{"formula": "TaFeNiAl", "sg": "I-4m2", "xc": "DFT (PBEsol)", "density of electronic states g(E) within roughly 0.4 eV on either side of the Fermi level [states/eV per atom]": 0.822, "spin polarisation near the Fermi level [%]": -0.33, "maximum local spin moment [μB]": 0.689}
{"formula": "Sn5GeSi3C", "sg": "#8", "xc": "HSE06 hybrid DFT", "density of electronic states g(E) within roughly 0.4 eV on either side of the Fermi level [states/eV per atom]": 0.040, "ΔH_mix relative to Sn5GeSi4 (Imm2) and Sn5GeC4 (Imm2) [meV atom⁻¹]": 56.09}
{"formula": "IrCuAl4", "sg": "#124", "xc": "DFT-LDA", "density of electronic states g(E) within roughly 0.4 eV on either side of the Fermi level [states/eV per atom]": 0.408}
{"formula": "Zr3Te2", "sg": "I4/mmm", "xc": "r2SCAN+D3(BJ)-ATM", "density of electronic states g(E) within roughly 0.4 eV on either side of the Fermi level [states/eV per atom]": 0.551}